## alpha-PbO2-type MgF$_{2}$
r²SCAN results
calculated band gap: 8.32 eV
measured: MgF2 (P42/mnm): band gap = 12.0 eV

## Ta12Cr (R-3m), (10-11) surface, 9.2 Å film
HSE06 results
calculated band gap: 0.00 eV

## monoclinic BiNbO$_{4}$ (#15), (010) face, 11.2 Å slab
HSE06 results
calculated band gap: 3.91 eV
measured: bulk BiNbO4 (phase not stated): band gap = 2.6 eV

## tetragonal Sr$_{2}$Ca$_{2}$SbBiO (#107), (100) face, 9.5 Å slab
HISS+SOC results
calculated band gap: 0.29 eV

## orthorhombic TaW$_{2}$Mo (#44), (010) face, 4.5 Å slab
HSE06 results
calculated band gap: 0.00 eV

## monoclinic HgZn$_{2}$SSe$_{2}$ (#8), (010) face, 4.0 Å slab
HSE06 results
calculated band gap: 2.88 eV

## monoclinic TaNi$_{2}$Te$_{3}$ (#11)
PBEsol+DMFT results
calculated band gap: 0.00 eV

## orthorhombic Ru$_{2}$CoNiAl$_{4}$ (#65)
r²SCAN results
calculated band gap: 0.00 eV

## tetragonal TiNbCN (#109), (110) face, 6.1 Å slab
HSE06 results
calculated band gap: 0.00 eV

## CaLa2O2, (101) film, about 12 Å thick (on the ordered crystal's own axes)
SOGGA results
calculated band gap: 0.00 eV

## monoclinic Y$_{2}$Al$_{3}$Si$_{2}$ (#12), (100) face, 14.9 Å slab
HSE06 results
calculated band gap: 0.00 eV

## Au8Ag (I4/mmm), (110) surface, 6.1 Å film
HSE06 results
calculated band gap: 0.00 eV

## tetragonal ordered LiAl$_{0.5}$Ga$_{0.5}$Se$_{2}$ (#111)
HSE06 results
calculated band gap: 2.55 eV

## PdAg3 (P63/mmc), (10-10) surface, 9.8 Å film
HISS results
calculated band gap: 0.00 eV

## Co3PtNi2 (P3m1), (11-20) surface, 3.8 Å film
HSE06 results
calculated band gap: 0.00 eV

## InAlTeS2 (Cm)
evGW0@r2SCAN results
calculated band gap: 1.73 eV

## monoclinic ordered InGaSe$_{2.5}$Te$_{0.5}$ (#8)
HISS results
calculated band gap: 1.19 eV

## cubic MgNbOsGa (#216), (110) face, 6.6 Å slab
HISS+SOC results
calculated band gap: 0.00 eV

## Ta$_{3}$WMn$_{2}$, slab model of the (101) surface, ~12 Å thick ({310} of the parent cubic lattice), outermost Mn replaced by Fe
PBEsol results
calculated band gap: 0.00 eV

## monoclinic Zr$_{4}$HfWPd$_{2}$Si$_{8}$ (#8)
PBEsol results
calculated band gap: 0.00 eV

## orthorhombic GaAlBAs$_{3}$ (#44), (100) face, 3.8 Å slab
r2SCAN+D3(BJ) results
calculated band gap: 1.40 eV

## SrGeF, slab model of the (11$\bar{2}$0) surface, slab thickness of about 8 Å, indexed in the ordered cell, Ge atoms nearest the surface replaced with Si
r²SCAN results
calculated band gap: 0.39 eV

## orthorhombic ordered LaP$_{0.2}$As$_{0.8}$ (#71), (010) face, 12.2 Å slab
HISS results
calculated band gap: 0.29 eV

## orthorhombic Cu$_{2}$SnS$_{3}$ (#36), (100) face, 11.4 Å slab
MS1 results
calculated band gap: 0.46 eV